- Cl4MgZn in P2/m, #10: PBE+D3(BJ) bulk elastic modulus 24 GPa
- InPb in C2/m, #12, (010) slab, film thickness 10.3 Å: SevenNet-0 (machine-learned potential) E_surf 0.2 J/m^2
- O4SiSn in C2, #5: SevenNet-l3i5 (machine-learned potential) formation energy per atom -2.0 eV per atom
- O3RuV in R3c, #161: DFT (PBE) net spin moment 0.2 μB per atom
- CsGaSTe in Cc, #9: MS2 (remark: doubtful: it includes the strain energy of another functional's geometry) mixing energy relative to CsGaS2 and CsGaTe2 in the C2/c structure 15.11 meV atom⁻¹
- LaYTa2O8 in C2: DFT (PBEsol) volume per atom 13 Å3/atom
- AuGaZn, (10-10)-oriented slab, slab thickness of about 12 Å, indexed in the ordered cell, Au atoms nearest the surface replaced with Ag: DFT (PBEsol) work function φ 4.6 eV
- BrPPbSn in P2/m, #10: DFT (PBEsol) lattice parameter a 7.178 Å, lattice parameter b 4.172 Å, unit-cell parameter c 7.699 Å, density 6.628 g/cm3, average nearest-neighbour interatomic distance 2.905 Å, ∠(a, c) of the conventional cell 108.3 deg
- AlN4Sc2Y in Pmmm, #47, carbon atom occupying a nitrogen lattice site (CN) (next to 2 Al and 4 Sc), 1/16 substitution: DFT (PBE) (remark: doubtful: it includes the strain energy of another functional's geometry) substitutional energy 3.8 eV
- Si (silicon), substitutional aluminum dopant (AlSi), 1.85% Al doping: DFT (r2SCAN) lattice parameter a 5.450 Å, mean dopant-site bond length (CN = 4) 2.417 Å, atomic volume change ΔΩ/Ω0 0.567 %
- MgO2Sn in P21/m, #11, neutral magnesium vacancy defect (VMg) (4-fold site), 32-atom cell, chemical potentials of the pure elements: SevenNet-0 (machine-learned potential) (remark: doubtful: it includes the strain energy of another functional's geometry) formation energy 3.9 eV
- CoNiSi2 in Pmm2, #25, (110) slab, film thickness 8.7 Å: PET-OMat-S (machine-learned potential) E_surf 1.2 J/m^2
- AsSbSiZn, (11-20)-oriented slab, slab thickness of about 8 Å, indexed in the ordered cell, As atoms nearest the surface replaced with Bi: DFT (PBEsol) average nearest-neighbour interatomic distance 2.467 Å, geometric thickness (center to center of the outermost atoms) 7.648 Å, substituent–host NN distance in the slab 2.537 Å
- AlIn2NP2 in P3m1, #156: DFT (PBEsol) (remark: doubtful) modulus of rigidity (Hill average) 29.13 GPa, Hill Young's modulus EH 78.61 GPa, c11 124.6 GPa, c12 75.01 GPa, c13 54.63 GPa, c33 166.3 GPa
- CdMgO5Zn3 in Cm, #8: PBE+D4 directionally averaged hole effective mass (harmonic mean) 0.503 m₀
- Al2Ga2P3Sb in P3m1, #156: PET-OMAD-S (machine-learned potential) formation energy per atom -0.3 eV per atom
- Al4Ba in I4/mmm, #139: DFT (PBE) DOS within ~0.2 eV of EF 0.266 states/eV per atom
- Al3As4Ga in C2/m, #12, at a (11-20) biaxial strain of -1.2%: PBEsol+D3(BJ) DOS within ~0.4 eV of EF 0.284 states/eV per atom
- Al in Fm-3m, (110) surface, 9.9 Å film: DFT (PBE) (remark: doubtful: it includes the strain energy of another functional's geometry) E_surf 1.0 J/m^2; vs lab value: Al (Fm-3m): mean surface energy = 1.1 J/m² (300 K, approximate)
- S2Se2SiSn, two-dimensional crystal: HSE06@PBE (remark: doubtful) IP 6.5 eV
- Al2Cu, (110)-oriented slab, ~12 Å thick: DFT (PBEsol) lattice parameter a 4.051 Å, lattice parameter b 5.729 Å, average nearest-neighbour interatomic distance 2.477 Å, geometric thickness (center to center of the outermost atoms) 10.13 Å
- Cr2Mo3N6Ti in P-31m, #162: DFT (PBE) volume per atom 9 Å3/atom
- 2H-GeSi, (11-20) slab, 7.9 Å slab, dangling bonds saturated with H: DFT (PBE) IP 4.8 eV
- FeB-type titanium monosilicide, (001) slab, film thickness 10.0 Å: vdW-DF-C09 work function φ 3.9 eV